Formula & Symmetry & Case & Functional & Remark & Result & measured \\
\hline
C₁₀H₁₄O₄Pt & P-1 & - & r2SCAN+rVV10 & doubtful & m_h* (harmonic average over directions) 2.174 m_e & - \\
SnBr2 & Pnma & +1.5% uniaxial strain along [001] & rev-vdW-DF2 & doubtful & m_h* (harmonic average over directions) 1.791 m_e & - \\
K3Ag2AuAs2 & C2/m & +1.2% biaxial strain in the (001) plane & PBEsol & - & m_h* (harmonic average over directions) 0.452 m_e; strain energy per atom 1.034 meV per atom; ⟨σ_∥⟩ (tension positive) 0.522 GPa & - \\
lutetium scandium gold oxide (Lu₂ScAuO₆) & P-1 & - & mBJ & - & m_h* (harmonic average over directions) 2.132 m_e & - \\
BrI & Cmcm & (001)-plane biaxial strain: -2% & HSE06+D3 & doubtful & m_h* (harmonic average over directions) 1.437 m_e & - \\
radium tin fluoride (RaSnF₆) & R-3 & - & TASK & doubtful & m_h* (harmonic average over directions) 4.815 m_e & - \\
brookite titanium dioxide & Pbca & [010]–[001] shear strain: +4.5% & GFN1-xTB (tight binding) & - & m_h* (harmonic average over directions) 3.516 m_e; strain energy per atom 3.722 meV per atom; tangential stress 2.767 GPa & unstrained TiO2 (anatase, I41/amd): hole mass 0.8 m_e (298 K) \\
In6WO12 & R-3 & +3.6% shear strain between [1-100] and [0001] & PBEsol & - & m_h* (harmonic average over directions) 2.765 m_e; strain energy per atom 3.798 meV per atom; tangential stress 2.744 GPa & - \\
BaTa₂Se₂S₄ & Cm & - & r2SCAN & - & m_h* (harmonic average over directions) 0.550 m_e & - \\
Ge₉C & I-4 & - & AM05 & doubtful: the gap is so narrow that the bands may be inverted & m_h* (harmonic average over directions) 0.049 m_e & - \\
Rb6GaBAs4 & C2 & - & r2SCAN & doubtful & m_h* (harmonic average over directions) 2.273 m_e & - \\
MgSc₂SiSe₆ & R-3 & - & r2SCAN & - & m_h* (harmonic average over directions) 0.256 m_e; Hill-averaged shear modulus G_H 27.93 GPa; VRH Young's modulus 71.33 GPa; C11 87.95 GPa; C12 30.23 GPa & - \\
C₁₀H₁₀I₄N₂Pt & C2/m & - & rVV10 & doubtful & m_h* (harmonic average over directions) 1.407 m_e & - \\
Rb₂CaMgBi₂ intermetallic & P-4m2 & - & vdW-DF3-opt2 & - & m_h* (harmonic average over directions) 0.699 m_e & - \\
C₅N₄ & R3c & (11-20)-plane biaxial strain: +3% & mTASK & doubtful & m_h* (harmonic average over directions) 4.120 m_e & - \\
Lu₂CCl₂ & P-3m1 & in the Sc₂CCl₂ lattice & LDA & - & m_h* (harmonic average over directions) 0.862 m_e & - \\
KPH & P1 & - & r2SCAN & doubtful: this method may have relaxed the cell to another structure than the given one & m_h* (harmonic average over directions) 2.034 m_e & - \\
SnGeSe₂ & Pmn2₁ & uniaxial strain ε = +0.5% along [100] & r2SCAN & - & m_h* (harmonic average over directions) 0.277 m_e & - \\
barium strontium tin sulfide (Ba₂Sr₂SnS₅) & P1 & ordered P1 structure with 56% unlike-atom pairs & vdW-DF2 & doubtful & m_h* (harmonic average over directions) 0.704 m_e & - \\
CuVF6 & R-3 & - & HSE06 & doubtful & m_h* (harmonic average over directions) 1.762 m_e & - \\
In2CN2O2 & P-3m1 & - & PBEsol & doubtful & m_h* (harmonic average over directions) 1.324 m_e & - \\
MgLa2GeO6 & R-3 & -3% biaxial strain in the (0001) plane & WC & doubtful & m_h* (harmonic average over directions) 1.649 m_e & - \\
gallium aluminum phosphide (GaAl₂P₃) & Cc & uniaxial strain ε = +1% along [100] & r2SCAN & - & m_h* (harmonic average over directions) 0.332 m_e; strain energy per atom 0.880 meV per atom; tension-positive uniaxial stress 1.412 GPa & - \\
LaOBr (lanthanum oxybromide) & P4/nmm & - & r2SCAN+D3(BJ) & - & m_h* (harmonic average over directions) 0.768 m_e & - \\
FrAgSnCl₂F₄ & C2 & - & r2SCAN & doubtful & m_h* (harmonic average over directions) 6.406 m_e & - \\
In₃Ga₄P₆As & Cm & (100)-plane biaxial strain: -1.5% & PBEsol & - & m_h* (harmonic average over directions) 0.164 m_e; strain energy per atom 4.901 meV per atom; ⟨σ_∥⟩ (tension positive) -2.274 GPa & - \\
Zr3TiO8 & Pmm2 & - & r2SCAN & - & m_h* (harmonic average over directions) 1.611 m_e & - \\
beryllium zinc sulfide (Be₂Zn₅S₇) & R3m & +3% biaxial (0001) strain at constant perpendicular cell length & PBEsol+D4 & - & m_h* (harmonic average over directions) 0.526 m_e; strain energy per atom 18.33 meV per atom; ⟨σ_∥⟩ (tension positive) 5.261 GPa & - \\
Ga₆AlPSb₆ & Imm2 & - & r2SCAN+D3(BJ)-ATM & - & m_h* (harmonic average over directions) 0.194 m_e & - \\
CsKH2Br4 & I422 & - & r2SCAN & doubtful & m_h* (harmonic average over directions) 1.178 m_e & - \\
gamma-lead tetragermanate & - & uniaxial [100] strain of +3.6%, laterally clamped & OFR2 & doubtful & m_h* (harmonic average over directions) 2.747 m_e & - \\
GeBi₂Te₄ & R-3m & uniaxial [11-20] strain of -3.6%, laterally clamped & rVV10 & - & m_h* (harmonic average over directions) 0.083 m_e; strain energy per atom 10.70 meV per atom; tension-positive uniaxial stress -2.918 GPa & - \\